Task: estimate the evGW0@r2SCAN result for Cu2NiSiO4 (P2/m) (-0.8% uniaxial strain along [001]).
Answer: computed band gap 2.83 eV

Task: estimate the r²SCAN result for Ca2CO4 (Pnma).
Answer: mean atomic volume 12.2 Å3/atom